{"formula": "PbSi4CGe4", "sg": "Imm2", "case": "+1% biaxial strain in the (001) plane", "xc": "r²SCAN", "volume [Å³ per atom]": 20.8}